Calculated properties

gaseous GaMe2(NEtMe) (name: (ethylmethylamido)dimethylgallium) was studied in CCSD(T)//ωB97X-D3(BJ) (remark: not checked against measurements; the ion is at best metastable), where its adiabatic electron affinity (EA_a) equals -0.17 eV and its vertical detachment energy (VDE) of the anion equals 0.63 eV. gaseous Fe(CO)5 (name: pentacarbonyliron) was studied in B2GP-PLYP-D3(BJ)//ωB97X-D3(BJ) (remark: not checked against measurements; the double hybrid and the other functionals disagree; spin-contaminated), where its adiabatic EA (anion relaxes to weakly associated fragments) equals -1.18 eV. gaseous TiClBr (name: bromochlorotitanium) was studied in CCSD(T)//ωB97X-D3(BJ) (remark: not checked against measurements; a ground state's spin is unsure; the ion may have a lower form; this method's vertical and adiabatic electronic energies are in an impossible order, so at least one is poor), where its adiabatic electron affinity (EA_a) equals 1.23 eV. gaseous AlCl2(Me-amd) (name: dichloro(N,N'-dimethylacetamidinato)aluminium) was studied in CCSD(T)//ωB97X-D3(BJ) (remark: not checked against measurements; the ion is at best metastable; a dipole-bound anion wouldn't show in this basis), where its adiabatic electron affinity (EA_a) equals -0.08 eV. gaseous BMe(CH2Ph) (name: (benzyl)(methyl)boron) was studied in ωB97M-V//ωB97X-D3(BJ) (remark: not checked against measurements), where its adiabatic electron affinity (EA_a) equals 0.33 eV. gaseous Ta(O)H (name: hydridooxotantalum) was studied in PBE0-D3(BJ)//ωB97X-D3(BJ) (remark: not checked against measurements; a ground state's spin is unsure; lacks much of the ion's spin-orbit lowering), where its adiabatic electron affinity (EA_a) equals 1.22 eV.